First-principles data

## H-terminated Si(111) (initially one H per surface Si) with 2.6 H atoms per nm² replaced by Br, recoil ejection of Br from the surface, topmost Br, bonded to 1 surface Si atom, initial velocity along the outward normal, 1.15 nm² supercell, T = 0 K
r2SCAN+rVV10 on r2SCAN geometries results
remark: the same calculation in r2SCAN missed its lab check on differences between elements' cohesive energies
unrelaxed removal energy of neutral Br (all atoms fixed): 3.81 eV